Simulation summary

AlB$_{5}$N$_{6}$ in P3m1, P = 2.5 GPa / r2SCAN / volume change -0.728 %
MoTi in Cmme / HSE06 / calculated band gap 0.00 eV
rocksaline MgMoN$_{2}$, (10-10) in-plane biaxial strain of -4.5% / DSH / calculated E$_{g}$ (direct) 2.052 eV
AgSn$_{2}$ in I4/mcm, fixed AgIn$_{2}$ cell / PBEsol / bulk resistivity at room temperature 14.9 μΩ-cm
InN$_{4}$Sc$_{2}$Y in P-42m / rSCAN / energy relative to the composition-weighted average of YSc$_{3}$N$_{4}$ and YIn$_{3}$N$_{4}$ in their P-43m forms -2.371 meV/atom
KB3S5 in P1 / LDA / average electron effective mass 1.12 mₑ
V2IrC in R3m / RPA@PBEsol (remark: doubtful: it includes the strain energy of another functional's geometry) / formation enthalpy -0.54 eV atom⁻¹
Si$_{11}$Sn in P-4m2 / TASK / calculated band gap 0.68 eV
TaNb3Mo4 in Pmmm / HSE06 / calculated band gap 0.00 eV
Ge$_{5}$Sn in I-4m2 / PBEsol / softest optical mode frequency at q = 0 (negative if unstable) 54.82 cm-1 / orientation-averaged phonon thermal conductivity at 300 K 22.49 W m-1 K-1 / lattice thermal conductivity perpendicular to the c axis at 300 K 24.29 W m-1 K-1 / lattice thermal conductivity κ$_{L}$ along c at 300 K 18.88 W m-1 K-1 / mean phonon thermal conductivity κ$_{ph}$ at 300 K, excluding phonon-isotope scattering 24.31 W m-1 K-1
Ge$_{2}$Si in P-3m1, (0001) in-plane biaxial strain of +1.5% / r²SCANh / calculated band gap 0.94 eV
titanium monoxide in P-6m2 / HSE06 / near-Fermi-level density of states (DOS, window half-width ≈ 0.2 eV) 0.016 states/eV per atom
CuMgPtTi in F-43m, fixed MgTiPtPd cell / PBEsol / near-Fermi-level density of states (DOS, window half-width ≈ 0.2 eV) 0.826 states/eV per atom / mean Fermi velocity ⟨v$_{F}$⟩ 3.076 10⁵ m/s / direction-averaged Drude plasma frequency 3.855 eV / product of resistivity and electron mean free path, averaged over directions 11.01 10⁻¹⁶ Ω m²
Li$_{2}$O$_{3}$Rb in Imm2 / PBEsol / directionally averaged hole effective mass (harmonic mean) 2.710 mₑ / maximum zone-centre phonon frequency ω$_{max}$ of the modelled cell 937.7 cm-1
InPt$_{2}$Zn in Pmmm / PBEsol (remark: doubtful) / mean Fermi velocity ⟨v$_{F}$⟩ 8.645 10⁵ m/s
Hf$_{2}$N$_{2}$Te in Immm / PBEsol (remark: without LO-TO splitting) / ω$_{max}$(Γ) 658 cm-1